Calculated properties

PBEsol ΔSCF on HSE06 geometries run on SiO₂/Si(001) stack (structure 2), Si atom (bonded to 1 O at 1.64 Å and 3 Si at 2.44 to 2.48 Å; 1.4 Å from the defect's centre; 1.3 Å into the Si from the interface) at an O vacancy (charge 0; 0.9 Å into the Si from the interface) in a stack (remark: atoms' shifts narrowly missed their lab check; one small model of the interface; the frozen core made Si's shifts 12% too large in test molecules) finished: Si 2p core-level shift relative to the same atom in the defect-free structure = -0.48 eV, ΔEB^initial(Si 2p) vs. the same atom without the defect = -0.05 eV, ΔEB^final(Si 2p), screening term only, vs. the same atom without the defect = -0.43 eV